Calculated properties

r²SCAN-D4//ωB97X-D3(BJ) predicts that O₂CH⁻ formation from Mn(O₂CH)₂ by gas-phase DEA with loss of neutral Mn(O₂CH) (remark: not checked against measurements) has a thermodynamic threshold (T = 0 K) of 1.35 eV.